DFT results

monoclinic Cu$_2$Ga$_2$Te$_3$S (C2); PET-OMat-S (machine-learned potential); lowest Γ-point phonon frequency excluding acoustic modes (imaginary reported as negative): 56.40 cm⁻¹
tetragonal Cd$_3$S$_2$Se (P$\bar{4}$m2); PBEsol; lowest Γ-point phonon frequency excluding acoustic modes (imaginary reported as negative): 33.32 cm⁻¹; mean κ$_{lat}$ (T = 300 K): 7.534 W m⁻¹ K⁻¹; in-plane (⊥ c) lattice thermal conductivity at 300 K: 7.906 W m⁻¹ K⁻¹; lattice thermal conductivity parallel to c (300 K): 6.790 W m⁻¹ K⁻¹; orientation-averaged phonon thermal conductivity at 300 K for isotopically pure material: 7.719 W m⁻¹ K⁻¹
monoclinic Fe$_2$Ga$_2$Si (C2/m); PBEsol; average volume per atom: 12.8 A^3/atom
monoclinic SrInSn$_4$ (C2/m); r2SCAN; average volume per atom: 29.5 A^3/atom
orthorhombic Hf$_2$N (Pnnm); r2SCAN; ρ(300 K): 28.3 uOhm cm
V2Cu3Zn (P4/mmm); optB88-vdW; average DOS within approximately ±0.2 eV of the Fermi level: 0.888 states/eV per atom
TaMo2 (P4/mmm); HSE06; average DOS within approximately ±0.2 eV of the Fermi level: 0.377 states/eV per atom
tetragonal Ca$_4$AuGa (P4/mmm); r2SCAN; average volume per atom: 29.9 A^3/atom
monoclinic Sn$_2$TiSe$_4$Te$_2$ (C2/m), P = 3 GPa; HSE06+D3(BJ); average volume per atom: 23.5 A^3/atom
orthorhombic PbGe$_2$S$_6$ (Fdd2); PBEsol (remark: doubtful); mean bond length between the Pb site and its 4 nearest neighbours: 2.645 Å
tetragonal TiAg$_2$ (P4/nmm); PET-OMat-S (machine-learned potential); lowest Γ-point phonon frequency excluding acoustic modes (imaginary reported as negative): 62.65 cm⁻¹
monoclinic YScC (P2/m), uniaxially strained by +1.6% along [010]; HISS+SOC; calculated energy band gap: 0.00 eV